DFT results

With LDA, we obtain for InGe (Fd-3m) an electronic DOS in a window of about ±0.2 eV centered on the Fermi energy of 0.511 states/eV per atom.
With MS1, we obtain for TaRhRu2 (I-4m2) (on the lattice of TaRhCu2) an electronic DOS in a window of about ±0.2 eV centered on the Fermi energy of 0.767 states/eV per atom and an avg. Fermi velocity v_F of 4.862 10⁵ m/s.
Calculations on Zr2CoNi (P2_1/m) (+1% biaxial strain in the (001) plane) with SCAN+rVV10 yield an electronic DOS in a window of about ±0.2 eV centered on the Fermi energy of 0.808 states/eV per atom.
Calculations on AlPt2In (Cmcm) (on the lattice of MgPt2In) with mBEEF yield an electronic DOS in a window of about ±0.2 eV centered on the Fermi energy of 0.367 states/eV per atom.
With PBEsol, we obtain for Nb2Ga (P-62m) an electronic DOS in a window of about ±0.2 eV centered on the Fermi energy of 0.647 states/eV per atom.
Calculations on Mg4RhAu (P4/mmm) with WC yield an electronic DOS in a window of about ±0.2 eV centered on the Fermi energy of 0.262 states/eV per atom.
Calculations on HfNbCS (P-6m2) with PBEsol yield an electronic DOS in a window of about ±0.2 eV centered on the Fermi energy of 0.332 states/eV per atom, an arithmetic mean of the Voigt and Reuss shear moduli of 129.1 GPa, an E_VRH of 319.8 GPa, an elastic constant C11 of 348.4 GPa, an elastic constant C12 of 101.8 GPa and an elastic constant C13 of 145.4 GPa.
With PBEsol, we obtain for LiYTe2 (P4/mmm) an electronic DOS in a window of about ±0.2 eV centered on the Fermi energy of 0.216 states/eV per atom, an avg. Fermi velocity v_F of 2.971 10⁵ m/s, an arithmetic mean of the Voigt and Reuss shear moduli of 25.58 GPa, an E_VRH of 65.30 GPa, an elastic constant C11 of 73.29 GPa and an elastic constant C12 of 40.65 GPa.
Calculations on Ti2CN (P6_3/mmc) with HSE06 yield an electronic DOS in a window of about ±0.2 eV centered on the Fermi energy of 0.299 states/eV per atom.
Calculations on Ti3VSi2 (Cmmm) with AM05 yield an electronic DOS in a window of about ±0.2 eV centered on the Fermi energy of 0.772 states/eV per atom.
With HSE06, we obtain for CoW (Pm-3m) (on the lattice of CoFe) an electronic DOS in a window of about ±0.2 eV centered on the Fermi energy of 0.457 states/eV per atom, a DOS spin polarization near E_F of 14.52 % and a largest local magnetic moment (spin contribution) of 1.861 μ_B.
Calculations on Nb4PdAg (Cmmm) with r2SCAN+SOC yield an electronic DOS in a window of about ±0.2 eV centered on the Fermi energy of 0.554 states/eV per atom.
With PBEsol+D3(BJ), we obtain for ε-Cu3Sn (Pmmn) (-1.2% biaxial strain in the (010) plane) an electronic DOS in a window of about ±0.2 eV centered on the Fermi energy of 0.258 states/eV per atom.
Calculations on PtAg2Cu3 (P2/m) (on the lattice of NiAg2Cu3) with r2SCAN+rVV10 yield an electronic DOS in a window of about ±0.2 eV centered on the Fermi energy of 0.290 states/eV per atom.
With PBEsol, we obtain for Zr2CO (R-3m) (at 4 GPa) an electronic DOS in a window of about ±0.2 eV centered on the Fermi energy of 0.293 states/eV per atom, an avg. Fermi velocity v_F of 6.846 10⁵ m/s, an orientationally averaged unscreened plasma frequency of 6.157 eV, an in-plane Drude plasma frequency of 6.951 eV, an intraband plasma energy for polarisation parallel to the c axis of 4.133 eV and a ρ_0λ averaged over transport directions of 10.94 10⁻¹⁶ Ω m².
With LDA, we obtain for Zr2PdPtCu2In2 (P-4m2) an electronic DOS in a window of about ±0.2 eV centered on the Fermi energy of 0.421 states/eV per atom.
With WC, we obtain for Cr7Ir (I4/mmm) (remark: doubtful: the run may have ended in a false, metastable or unconverged electronic or spin state) an electronic DOS in a window of about ±0.2 eV centered on the Fermi energy of 1.414 states/eV per atom and a largest local magnetic moment (spin contribution) of 0.000 μ_B.
With r²SCAN, we obtain for SrCo2In2 (I4/mmm) an electronic DOS in a window of about ±0.2 eV centered on the Fermi energy of 0.418 states/eV per atom.
Calculations on CdZnGe2Bi4 (I-4) with r²SCAN yield an electronic DOS in a window of about ±0.2 eV centered on the Fermi energy of 0.087 states/eV per atom.
Calculations on Y2SiAlC (P4/mmm) with TPSS yield an electronic DOS in a window of about ±0.2 eV centered on the Fermi energy of 0.474 states/eV per atom.
With PBEsol, we obtain for NbTiN (P31m) an electronic DOS in a window of about ±0.2 eV centered on the Fermi energy of 0.469 states/eV per atom, an arithmetic mean of the Voigt and Reuss shear moduli of 124.6 GPa, an E_VRH of 320.1 GPa, an elastic constant C11 of 418.2 GPa, an elastic constant C12 of 173.3 GPa and an elastic constant C13 of 154.0 GPa.
With HSE06, we obtain for PdZn3N (Pm-3m) an electronic DOS in a window of about ±0.2 eV centered on the Fermi energy of 0.312 states/eV per atom, an arithmetic mean of the Voigt and Reuss shear moduli of 30.59 GPa, an E_VRH of 84.47 GPa, an elastic constant C11 of 147.8 GPa, an elastic constant C12 of 103.1 GPa and an elastic constant C44 of 37.74 GPa.
Calculations on CaLaPdAg (Amm2) with r²SCAN yield an electronic DOS in a window of about ±0.2 eV centered on the Fermi energy of 0.681 states/eV per atom, an avg. Fermi velocity v_F of 4.153 10⁵ m/s, an orientationally averaged unscreened plasma frequency of 3.816 eV and a ρ_0λ averaged over transport directions of 16.59 10⁻¹⁶ Ω m².
With OFR2, we obtain for TaMo3CN (Imm2) an electronic DOS in a window of about ±0.2 eV centered on the Fermi energy of 0.400 states/eV per atom.